Simulation summary

- zinc(II) sulfide (space group No. 194): LDA E_form -0.67 eV atom⁻¹; vs experiment: ZnS (F-43m): formation enthalpy -205.98 kJ/mol (298 K, more stable of two crystalline forms)
- Hf2Mo2C3 (space group R3m): PBE E_form -0.44 eV atom⁻¹